formula & symmetry & case & theory & result \\
\hline
ZrNbTe4 & P-3m1 & V substituting for Nb, 1 in 4 & rVV10 & density of states within about 0.4 eV of the Fermi level 0.527 states/eV per atom; spin polarisation near the Fermi level 9.49 %; net spin moment of the cell 2.602 μB; largest spin moment on one atom 1.863 μB \\
cubic HfZrRuRh & F$\bar{4}$3m, no. 216 & - & DFT (r2SCAN) & density of states within about 0.4 eV of the Fermi level 0.736 states/eV per atom \\